{"formula": "orthorhombic CdMg2S3", "sg": "No. 43", "xc": "r²SCAN", "remark": "without LO-TO splitting", "ω_max(Γ) [cm-1]": 384}